PBE gives zinc-blende ZnS (F-43m) an E − E(P63mc, form 1) of -1.30 meV atom⁻¹.